First-principles data

[DFT-r2SCAN] a-In–Ga–Zn–O with cation ratio In:Ga:Zn = 1:3:6, O atom (neighbours Ga at 1.81 Å (which has 4 O), Ga at 1.85 Å (3 O), Zn at 2.00 Å (4 O); 2.78 Å from the defect) at an O vacancy (charge +1; the missing O was bonded to 1 In, 2 Ga and 1 Zn; nearest metals Ga at 1.7 Å, Zn at 2.2 Å, In at 2.6 Å, Ga at 2.8 Å and Ga at 3.1 Å) (remark: not checked against measurements; a learned potential made the glass; this form is never the stable one in HSE06): ¹⁷O isotropic hyperfine coupling constant = -34.5 MHz, principal ¹⁷O HFCC (smallest in magnitude) = -25.0 MHz, intermediate-magnitude ¹⁷O A-tensor principal component = -25.4 MHz, ¹⁷O HFC tensor principal value of greatest magnitude = -53.1 MHz
[HSE06 on r²SCAN geometries] amorphous InGaZnO4 (cooled at 270 K/ps), O atom (neighbours Ga at 1.85 Å (which has 4 O), Zn at 2.00 Å (4 O), Zn at 2.08 Å (5 O), Zn at 2.28 Å (5 O); H at 2.00 Å; 2.0 Å from the defect) at interstitial H (charge 0; as H on metal; nearest metals Zn at 1.8 Å, Ga at 2.3 Å, Zn at 2.4 Å, Ga at 2.5 Å and Ga at 3.3 Å) (remark: a learned potential made the glass; the structure isn't a minimum in HSE06; this form is never the stable one in HSE06): ¹⁷O isotropic hyperfine coupling constant = -67.0 MHz, principal ¹⁷O HFCC (smallest in magnitude) = -46.0 MHz, intermediate-magnitude ¹⁷O A-tensor principal component = -46.0 MHz, ¹⁷O HFC tensor principal value of greatest magnitude = -110 MHz
[DFT-r2SCAN] a-In–Ga–Zn–O with cation ratio In:Ga:Zn = 1:2:1, O atom (neighbours Ga at 1.89 Å (which has 3 O), Ga at 1.90 Å (5 O), Ga at 2.09 Å (5 O), Zn at 2.23 Å (5 O); 3.09 Å from the defect) at an O vacancy (charge +1; the missing O was bonded to 2 Ga and 1 Zn; nearest metals Ga at 1.7 Å, Zn at 2.0 Å, Ga at 2.6 Å, Zn at 3.4 Å and Ga at 3.5 Å) (remark: not checked against measurements; a learned potential made the glass; this form is never the stable one in HSE06): ¹⁷O isotropic hyperfine coupling constant = -63.8 MHz, principal ¹⁷O HFCC (smallest in magnitude) = -54.3 MHz, intermediate-magnitude ¹⁷O A-tensor principal component = -54.7 MHz, ¹⁷O HFC tensor principal value of greatest magnitude = -82.5 MHz
[HSE06 on r²SCAN geometries] amorphous In-Zn oxide (In:Zn = 1:2), O atom (neighbours Zn at 1.89 Å (which has 3 O), Zn at 1.99 Å (3 O), Zn at 2.03 Å (4 O), Zn at 2.31 Å (5 O), In at 2.64 Å (6 O); 2.53 Å from the defect) at an O vacancy (charge +1; the missing O was bonded to 3 Zn; nearest metals Zn at 1.7 Å, Zn at 1.8 Å, Zn at 2.1 Å, Zn at 2.9 Å and Zn at 3.2 Å) (remark: not checked against measurements; a learned potential made the glass; it may ionize in a larger cell; this form is never the stable one in HSE06): ¹⁷O isotropic hyperfine coupling constant = -40.6 MHz, principal ¹⁷O HFCC (smallest in magnitude) = -29.0 MHz, intermediate-magnitude ¹⁷O A-tensor principal component = -29.2 MHz, ¹⁷O HFC tensor principal value of greatest magnitude = -63.5 MHz
[HSE06 on r²SCAN geometries] a-In–Ga–Zn–O with cation ratio In:Ga:Zn = 1:1:2, O atom (neighbours Ga at 1.89 Å (which has 4 O), Zn at 2.07 Å (5 O), In at 2.21 Å (6 O), In at 2.34 Å (4 O); 3.55 Å from the defect) at an O vacancy holding one H (charge 0; as H on metal; the missing O was bonded to 1 In and 3 Zn; nearest metals Zn at 1.7 Å, In at 1.9 Å, Zn at 2.1 Å, Zn at 2.6 Å and Zn at 3.5 Å) (remark: not checked against measurements; a learned potential made the glass; it may ionize in a larger cell; this form is never the stable one in HSE06): ¹⁷O isotropic hyperfine coupling constant = -87.0 MHz, principal ¹⁷O HFCC (smallest in magnitude) = -75.0 MHz, intermediate-magnitude ¹⁷O A-tensor principal component = -76.0 MHz, ¹⁷O HFC tensor principal value of greatest magnitude = -109 MHz
[DFT-r2SCAN] a-In–Ga–Zn–O with cation ratio In:Ga:Zn = 1:1:4, O atom (neighbours Zn at 1.90 Å (which has 4 O), Zn at 1.95 Å (4 O), Zn at 1.97 Å (4 O), Zn at 2.10 Å (4 O); 3.32 Å from the defect) at an O vacancy holding one H (charge 0; as H on metal; the missing O was bonded to 4 Zn; nearest metals Zn at 1.5 Å, Zn at 2.3 Å, Zn at 2.9 Å, Zn at 3.1 Å and Zn at 3.2 Å) (remark: not checked against measurements; a learned potential made the glass; it may ionize in a larger cell; this form is never the stable one in HSE06): ¹⁷O isotropic hyperfine coupling constant = -46.1 MHz, principal ¹⁷O HFCC (smallest in magnitude) = -39.7 MHz, intermediate-magnitude ¹⁷O A-tensor principal component = -40.0 MHz, ¹⁷O HFC tensor principal value of greatest magnitude = -58.7 MHz
[LAK on r²SCAN geometries] amorphous In-Zn oxide (In:Zn = 5:1), O atom (neighbours Zn at 1.98 Å (which has 4 O), In at 2.08 Å (5 O), In at 2.16 Å (5 O), In at 2.31 Å (6 O); 2.43 Å from the defect) at interstitial H (charge 0; as H on metal; nearest metals Zn at 1.7 Å, In at 2.1 Å, In at 3.0 Å, In at 3.1 Å and In at 3.2 Å) (remark: a learned potential made the glass; the structure isn't a minimum in HSE06; this form is never the stable one in HSE06): ¹⁷O isotropic hyperfine coupling constant = -33.4 MHz, principal ¹⁷O HFCC (smallest in magnitude) = -18.5 MHz, intermediate-magnitude ¹⁷O A-tensor principal component = -18.7 MHz, ¹⁷O HFC tensor principal value of greatest magnitude = -62.9 MHz
[DFT-r2SCAN] a-In–Ga–Zn–O with cation ratio In:Ga:Zn = 5:1:3, O atom (neighbours Ga at 1.85 Å (which has 4 O), Zn at 2.00 Å (4 O), In at 2.11 Å (6 O); 2.42 Å from the defect) at interstitial H (charge 0; as H on metal; nearest metals Zn at 1.7 Å, In at 2.2 Å, Zn at 2.6 Å, Ga at 3.0 Å and Ga at 3.2 Å) (remark: a learned potential made the glass; the structure isn't a minimum in HSE06; this form is never the stable one in HSE06): ¹⁷O isotropic hyperfine coupling constant = -34.1 MHz, principal ¹⁷O HFCC (smallest in magnitude) = -13.3 MHz, intermediate-magnitude ¹⁷O A-tensor principal component = -13.9 MHz, ¹⁷O HFC tensor principal value of greatest magnitude = -75.2 MHz
[LAK on r²SCAN geometries] a-In–Ga–Zn–O with cation ratio In:Ga:Zn = 4:2:3, O atom (neighbours Ga at 1.89 Å (which has 4 O), In at 2.08 Å (5 O), In at 2.21 Å (6 O); H at 1.86 Å; 1.86 Å from the defect) at interstitial H (charge 0; as H on metal; nearest metals In at 2.0 Å, In at 2.2 Å, Ga at 2.3 Å, In at 2.5 Å and In at 3.3 Å) (remark: a learned potential made the glass; this form is never the stable one in HSE06): ¹⁷O isotropic hyperfine coupling constant = -81.0 MHz, principal ¹⁷O HFCC (smallest in magnitude) = -45.0 MHz, intermediate-magnitude ¹⁷O A-tensor principal component = -46.0 MHz, ¹⁷O HFC tensor principal value of greatest magnitude = -153 MHz
[DFT-r2SCAN] amorphous Ga-Zn oxide (Ga:Zn = 2:1), O atom (neighbours Ga at 1.82 Å (which has 4 O), Ga at 1.89 Å (3 O), Zn at 1.99 Å (4 O); 2.87 Å from the defect) at an O vacancy holding one H (charge 0; as H on metal; the missing O was bonded to 2 Ga and 1 Zn; nearest metals Ga at 1.8 Å, Ga at 2.1 Å, Zn at 2.4 Å, Ga at 3.6 Å and Ga at 3.6 Å) (remark: not checked against measurements; a learned potential made the glass; it may ionize in a larger cell; this form is never the stable one in HSE06): ¹⁷O isotropic hyperfine coupling constant = -126 MHz, principal ¹⁷O HFCC (smallest in magnitude) = -118 MHz, intermediate-magnitude ¹⁷O A-tensor principal component = -118 MHz, ¹⁷O HFC tensor principal value of greatest magnitude = -140 MHz
[DFT-r2SCAN] amorphous Ga2O3 (a-Ga2O3), O atom (neighbours Ga at 1.85 Å (which has 4 O), Ga at 1.87 Å (4 O), Ga at 1.98 Å (3 O); 2.47 Å from the defect) at an O vacancy (charge +1; the missing O was bonded to 3 Ga; nearest metals Ga at 1.6 Å, Ga at 2.8 Å, Ga at 2.9 Å, Ga at 3.2 Å and Ga at 3.3 Å) (remark: not checked against measurements; a learned potential made the glass; this form is never the stable one in HSE06): ¹⁷O isotropic hyperfine coupling constant = -139 MHz, principal ¹⁷O HFCC (smallest in magnitude) = -127 MHz, intermediate-magnitude ¹⁷O A-tensor principal component = -127 MHz, ¹⁷O HFC tensor principal value of greatest magnitude = -163 MHz
[LAK on r²SCAN geometries] In-Ga-O in the amorphous phase (In:Ga at. ratio 2:1), O atom (neighbours In at 2.11 Å (which has 5 O), In at 2.17 Å (4 O), In at 2.18 Å (6 O), In at 2.29 Å (6 O); 3.33 Å from the defect) at an O vacancy (charge +1; the missing O was bonded to 2 In and 1 Ga; nearest metals In at 1.8 Å, In at 2.1 Å, Ga at 2.6 Å, Ga at 3.2 Å and Ga at 3.4 Å) (remark: not checked against measurements; a learned potential made the glass; this form is never the stable one in HSE06): ¹⁷O isotropic hyperfine coupling constant = -34.1 MHz, principal ¹⁷O HFCC (smallest in magnitude) = -26.3 MHz, intermediate-magnitude ¹⁷O A-tensor principal component = -26.5 MHz, ¹⁷O HFC tensor principal value of greatest magnitude = -49.5 MHz
[HSE06 on r²SCAN geometries] Ga-Zn-O in the amorphous phase (Ga:Zn at. ratio 1:2), O atom (neighbours Ga at 1.87 Å (which has 4 O), Zn at 1.98 Å (4 O), Zn at 2.03 Å (4 O), Zn at 2.15 Å (4 O); 2.49 Å from the defect) at interstitial H (charge 0; as H on metal; nearest metals Zn at 1.7 Å, Zn at 1.9 Å, Zn at 2.9 Å, Zn at 3.0 Å and Ga at 3.1 Å) (remark: a learned potential made the glass; this form is never the stable one in HSE06): ¹⁷O isotropic hyperfine coupling constant = -38.5 MHz, principal ¹⁷O HFCC (smallest in magnitude) = -20.0 MHz, intermediate-magnitude ¹⁷O A-tensor principal component = -20.5 MHz, ¹⁷O HFC tensor principal value of greatest magnitude = -75.0 MHz
[DFT-r2SCAN] amorphous In-Zn oxide (In:Zn = 1:1), O atom (neighbours Zn at 1.93 Å (which has 4 O), Zn at 1.95 Å (4 O), Zn at 1.96 Å (3 O), In at 2.29 Å (6 O); 3.34 Å from the defect) at an O vacancy (charge +1; the missing O was bonded to 1 In and 2 Zn; nearest metals Zn at 1.7 Å, Zn at 1.9 Å, In at 2.4 Å, In at 3.4 Å and Zn at 3.6 Å) (remark: not checked against measurements; a learned potential made the glass; it may ionize in a larger cell; this form is never the stable one in HSE06): ¹⁷O isotropic hyperfine coupling constant = -34.8 MHz, principal ¹⁷O HFCC (smallest in magnitude) = -25.3 MHz, intermediate-magnitude ¹⁷O A-tensor principal component = -25.5 MHz, ¹⁷O HFC tensor principal value of greatest magnitude = -53.6 MHz
[HSE06 on r²SCAN geometries] In-Zn-O in the amorphous phase (In:Zn at. ratio 1:3), O atom (neighbours In at 2.06 Å (which has 6 O), In at 2.07 Å (4 O), In at 2.25 Å (6 O); 2.73 Å from the defect) at an O vacancy (charge +1; the missing O was bonded to 1 In and 3 Zn; nearest metals In at 1.9 Å, Zn at 2.2 Å, Zn at 2.5 Å, Zn at 2.5 Å and In at 3.3 Å) (remark: not checked against measurements; a learned potential made the glass; it may ionize in a larger cell; this form is never the stable one in HSE06): ¹⁷O isotropic hyperfine coupling constant = -76.4 MHz, principal ¹⁷O HFCC (smallest in magnitude) = -67.0 MHz, intermediate-magnitude ¹⁷O A-tensor principal component = -67.2 MHz, ¹⁷O HFC tensor principal value of greatest magnitude = -95.0 MHz
[DFT-r2SCAN] Ga-Zn-O in the amorphous phase (Ga:Zn at. ratio 1:1), O atom (neighbours Ga at 1.85 Å (which has 3 O), Zn at 1.88 Å (3 O), Zn at 1.92 Å (4 O); 3.3 Å from the defect) at an O vacancy (charge +1; the missing O was bonded to 3 Ga; nearest metals Ga at 1.9 Å, Ga at 2.3 Å, Zn at 2.8 Å, Ga at 3.0 Å and Zn at 3.4 Å) (remark: not checked against measurements; a learned potential made the glass; this form is never the stable one in HSE06): ¹⁷O isotropic hyperfine coupling constant = -61.1 MHz, principal ¹⁷O HFCC (smallest in magnitude) = -50.5 MHz, intermediate-magnitude ¹⁷O A-tensor principal component = -50.7 MHz, ¹⁷O HFC tensor principal value of greatest magnitude = -82.2 MHz
[HSE06 on r²SCAN geometries] In-Ga-O in the amorphous phase (In:Ga at. ratio 1:1), O atom (neighbours Ga at 1.92 Å (which has 4 O), Ga at 1.97 Å (4 O), In at 2.26 Å (4 O); 2.54 Å from the defect) at an O vacancy (charge +1; the missing O was bonded to 3 In and 1 Ga; nearest metals In at 1.9 Å, In at 2.1 Å, Ga at 2.4 Å, In at 2.6 Å and In at 3.8 Å) (remark: not checked against measurements; a learned potential made the glass; this form is never the stable one in HSE06): ¹⁷O isotropic hyperfine coupling constant = -54.2 MHz, principal ¹⁷O HFCC (smallest in magnitude) = -43.5 MHz, intermediate-magnitude ¹⁷O A-tensor principal component = -43.8 MHz, ¹⁷O HFC tensor principal value of greatest magnitude = -75.3 MHz
[LAK on r²SCAN geometries] a-In–Ga–Zn–O with cation ratio In:Ga:Zn = 1:3:2, O atom (neighbours Ga at 1.84 Å (which has 4 O), In at 2.12 Å (5 O), In at 2.30 Å (5 O); 2.86 Å from the defect) at an O vacancy (charge +1; the missing O was bonded to 2 In, 1 Ga and 1 Zn; nearest metals In at 1.7 Å, Ga at 1.8 Å, Zn at 2.6 Å, In at 2.6 Å and Ga at 3.7 Å) (remark: not checked against measurements; a learned potential made the glass; this form is never the stable one in HSE06): ¹⁷O isotropic hyperfine coupling constant = -37.1 MHz, principal ¹⁷O HFCC (smallest in magnitude) = -26.3 MHz, intermediate-magnitude ¹⁷O A-tensor principal component = -26.9 MHz, ¹⁷O HFC tensor principal value of greatest magnitude = -58.2 MHz
[DFT-r2SCAN] amorphous In-Ga-Zn oxide (In:Ga:Zn = 1:4:1), O atom (neighbours Ga at 1.82 Å (which has 3 O), Zn at 1.88 Å (4 O), Zn at 1.94 Å (4 O); 2.67 Å from the defect) at an O vacancy (charge +1; the missing O was bonded to 3 Ga; nearest metals Ga at 1.8 Å, Ga at 2.0 Å, Ga at 2.2 Å, Zn at 2.9 Å and Ga at 2.9 Å) (remark: not checked against measurements; a learned potential made the glass; it may ionize in a larger cell; this form is never the stable one in HSE06): ¹⁷O isotropic hyperfine coupling constant = -59.8 MHz, principal ¹⁷O HFCC (smallest in magnitude) = -44.6 MHz, intermediate-magnitude ¹⁷O A-tensor principal component = -44.7 MHz, ¹⁷O HFC tensor principal value of greatest magnitude = -90.2 MHz
[HSE06 on r²SCAN geometries] a-In–Ga–Zn–O with cation ratio In:Ga:Zn = 2:1:3, O atom (neighbours Ga at 1.81 Å (which has 4 O), Zn at 2.03 Å (4 O), In at 2.13 Å (4 O), Zn at 2.37 Å (4 O); 3.45 Å from the defect) at an O vacancy (charge +1; the missing O was bonded to 2 In and 1 Zn; nearest metals In at 2.1 Å, In at 2.3 Å, Zn at 2.3 Å, In at 3.0 Å and In at 3.2 Å) (remark: not checked against measurements; a learned potential made the glass; this form is never the stable one in HSE06): ¹⁷O isotropic hyperfine coupling constant = -50.6 MHz, principal ¹⁷O HFCC (smallest in magnitude) = -41.3 MHz, intermediate-magnitude ¹⁷O A-tensor principal component = -41.4 MHz, ¹⁷O HFC tensor principal value of greatest magnitude = -69.1 MHz
[LAK on r²SCAN geometries] a-In–Ga–Zn–O with cation ratio In:Ga:Zn = 5:1:6, O atom (neighbours In at 2.07 Å (which has 3 O), Zn at 2.08 Å (4 O), Zn at 2.12 Å (4 O), In at 2.22 Å (6 O); 3.11 Å from the defect) at an O vacancy (charge +1; the missing O was bonded to 1 In and 3 Zn; nearest metals In at 1.6 Å, Zn at 2.0 Å, Zn at 2.2 Å, Zn at 2.6 Å and Zn at 3.0 Å) (remark: not checked against measurements; a learned potential made the glass; this form is never the stable one in HSE06): ¹⁷O isotropic hyperfine coupling constant = -50.3 MHz, principal ¹⁷O HFCC (smallest in magnitude) = -34.7 MHz, intermediate-magnitude ¹⁷O A-tensor principal component = -35.3 MHz, ¹⁷O HFC tensor principal value of greatest magnitude = -81.0 MHz
[LAK on r²SCAN geometries] In-Ga-O in the amorphous phase (In:Ga at. ratio 1:5), O atom (neighbours Ga at 1.86 Å (which has 4 O), Ga at 1.93 Å (5 O), In at 2.04 Å (5 O); 2.59 Å from the defect) at interstitial H (charge 0; as unbonded H; nearest metals Ga at 2.2 Å, Ga at 2.9 Å, Ga at 3.0 Å, Ga at 3.1 Å and Ga at 3.1 Å) (remark: a learned potential made the glass; this form is never the stable one in HSE06): ¹⁷O isotropic hyperfine coupling constant = -9.7 MHz, principal ¹⁷O HFCC (smallest in magnitude) = -3.2 MHz, intermediate-magnitude ¹⁷O A-tensor principal component = -3.6 MHz, ¹⁷O HFC tensor principal value of greatest magnitude = -22.3 MHz
[DFT-r2SCAN] Ga-Zn-O in the amorphous phase (Ga:Zn at. ratio 1:5), O atom (neighbours Zn at 1.95 Å (which has 4 O), Zn at 1.97 Å (4 O), Zn at 1.99 Å (3 O), Zn at 2.04 Å (4 O); 3.16 Å from the defect) at an O vacancy (charge +1; the missing O was bonded to 1 Ga and 2 Zn; nearest metals Zn at 1.7 Å, Zn at 1.8 Å, Ga at 2.5 Å, Zn at 2.7 Å and Zn at 2.8 Å) (remark: not checked against measurements; a learned potential made the glass; this form is never the stable one in HSE06): ¹⁷O isotropic hyperfine coupling constant = -32.6 MHz, principal ¹⁷O HFCC (smallest in magnitude) = -22.7 MHz, intermediate-magnitude ¹⁷O A-tensor principal component = -22.8 MHz, ¹⁷O HFC tensor principal value of greatest magnitude = -52.2 MHz
[HSE06 on r²SCAN geometries] a-In–Ga–Zn–O with cation ratio In:Ga:Zn = 2:1:2, O atom (neighbours Zn at 1.95 Å (which has 4 O), Zn at 2.09 Å (4 O), In at 2.15 Å (5 O), Zn at 2.16 Å (4 O); 2.66 Å from the defect) at interstitial H (charge 0; as H on metal; nearest metals Zn at 1.7 Å, Ga at 3.0 Å, Zn at 3.4 Å, In at 3.4 Å and In at 3.5 Å) (remark: a learned potential made the glass; the structure isn't a minimum in HSE06; this form is never the stable one in HSE06): ¹⁷O isotropic hyperfine coupling constant = -41.2 MHz, principal ¹⁷O HFCC (smallest in magnitude) = -23.7 MHz, intermediate-magnitude ¹⁷O A-tensor principal component = -24.2 MHz, ¹⁷O HFC tensor principal value of greatest magnitude = -75.7 MHz